formula  symmetry  case  theory  remark  result
zinc blende gallium monophosphide  -  vacant phosphorus site (Va_{P}), charge -3  r2SCAN  such values missed their lab check, which had only other elements; metastable, as the same atoms form a lower defect; one k-point can split like atoms by about 0.3 eV  Ga 2p E_B(defective) − E_B(pristine), initial state only, single atom, 3rd highest value of 3 kinds of site at 1.8 Å from the defect centre -1.03 eV; initial-state Ga 2p core-level binding-energy shift relative to the perfect crystal, averaged over 2 atoms 1.8 Å from the defect center (2nd highest value among 3 site types at that distance) -0.95 eV; initial-state ΔE_B(Ga 2p), defective minus perfect crystal, for a single atom 1.8 Å from the defect centre (highest signed value of 3 site types there) -0.84 eV; average initial-state P 2p core-level shift (CLS, binding-energy scale) from pristine bulk for 6 atoms in the shell 3.7 Å from the defect center, lower in value of the shell's 2 environments -0.93 eV; initial-state ΔE_B(P 2p) w.r.t. perfect crystal (avg. of 2 atoms at r = 3.7 Å from defect center, higher-valued of 2 site types at this r) -0.89 eV; average change in phosphorus 2p binding energy from its perfect-crystal value for 4 atoms 3.9 Å from the defect center (initial-state approximation) -1.05 eV
CuAu-I ordered In0.5Ga0.5As  P-4m2, tetragonal  beryllium–silicon complex (Be_{Ga}–Si_{In}), In and Ga in alternate (001) planes (the real alloy is mostly random), charge 0  r2SCAN  such values missed their lab check, which had only other elements; one k-point can split like atoms by about 0.3 eV  average change in gallium 2p binding energy from its perfect-crystal value for 2 atoms 3.5 Å from the defect center (initial-state approximation) 0.08 eV; average change in indium 3d binding energy from its perfect-crystal value for 2 atoms 3.5 Å from the defect center (initial-state approximation) 0.01 eV; initial-state In 3d core-level shift ΔE_B with respect to the perfect crystal for the atom at 4.6 Å from the defect centre -0.08 eV; initial-state Ga 2p core-level shift ΔE_B with respect to the perfect crystal for the atom at 5.4 Å from the defect centre -0.10 eV; initial-state In 3d core-level shift ΔE_B with respect to the perfect crystal for the atom at 5.5 Å from the defect centre -0.09 eV; initial-state Ga 2p core-level shift ΔE_B with respect to the perfect crystal for the atom at 6.2 Å from the defect centre 0.17 eV
wurtzite gallium mononitride  P6_3mc, hexagonal  arsenic–boron complex (As_{N}–B_{Ga}), charge +2  r2SCAN  such values missed their lab check, which had only other elements  initial-state Ga 2p core-level shift ΔE_B with respect to the perfect crystal for the atom at 3.5 Å from the defect centre 0.84 eV; initial-state Ga 2p core-level shift ΔE_B with respect to the perfect crystal for the atom at 3.6 Å from the defect centre 0.65 eV; initial-state Ga 2p core-level shift ΔE_B with respect to the perfect crystal for the atom at 3.8 Å from the defect centre 0.77 eV; initial-state Ga 2p core-level shift ΔE_B with respect to the perfect crystal for the atom at 3.9 Å from the defect centre 1.61 eV
beta-Ga2O3  C2/m  Be on Ga's site next to Ca on Ga's site, charge 0, on the Ga site with 4 O at 1.84 to 1.87 Å and the Ga site with 6 O at 1.94 to 2.08 Å  r2SCAN  such values missed their lab check, which had only other elements  initial-state Ga 2p core-level shift ΔE_B with respect to the perfect crystal for the atom at 2.6 Å from the defect centre -0.27 eV; initial-state Ga 2p core-level shift ΔE_B with respect to the perfect crystal for the atom at 3.1 Å from the defect centre 0.25 eV; initial-state Ga 2p core-level shift ΔE_B with respect to the perfect crystal for the atom at 4.0 Å from the defect centre 0.45 eV; initial-state Ga 2p core-level shift ΔE_B with respect to the perfect crystal for the atom at 4.2 Å from the defect centre -0.11 eV; initial-state Ga 2p core-level shift ΔE_B with respect to the perfect crystal for the atom at 4.3 Å from the defect centre 0.53 eV
cubic gallium monoarsenide  -  tin–vacancy complex (Sn_{Ga}–Va_{As}), charge 0  r2SCAN  such values missed their lab check, which had only other elements; one k-point can split like atoms by about 0.3 eV  average change in gallium 2p binding energy from its perfect-crystal value for 2 atoms 2.7 Å from the defect center (initial-state approximation) 0.31 eV; initial-state Ga 2p core-level shift ΔE_B with respect to the perfect crystal for the atom at 3.2 Å from the defect centre 0.70 eV; average change in gallium 2p binding energy from its perfect-crystal value for 2 atoms 4.2 Å from the defect center (initial-state approximation) -0.05 eV; average change in gallium 2p binding energy from its perfect-crystal value for 2 atoms 4.3 Å from the defect center (initial-state approximation) 0.00 eV; initial-state Ga 2p core-level shift ΔE_B with respect to the perfect crystal for the atom at 5.1 Å from the defect centre -0.20 eV; initial-state Ga 2p core-level shift ΔE_B with respect to the perfect crystal for the atom at 5.7 Å from the defect centre -0.17 eV
zinc blende gallium(III) antimonide  F-43m, cubic  silicon–vacancy complex (Si_{Sb}–Va_{Sb}), charge +2  r2SCAN  such values missed their lab check, which had only other elements; one k-point can split like atoms by about 0.3 eV  initial-state Ga 2p core-level shift ΔE_B with respect to the perfect crystal for the atom at 5.2 Å from the defect centre 0.96 eV; average change in antimony 3d binding energy from its perfect-crystal value for 4 atoms 5.7 Å from the defect center (initial-state approximation) 0.17 eV; average change in antimony 3d binding energy from its perfect-crystal value for 3 atoms 5.8 Å from the defect center (initial-state approximation) 0.48 eV; initial-state Sb 3d core-level shift ΔE_B with respect to the perfect crystal for the atom at 6.4 Å from the defect centre 0.16 eV; initial-state Sb 3d core-level shift ΔE_B with respect to the perfect crystal for the atom at 6.6 Å from the defect centre 0.48 eV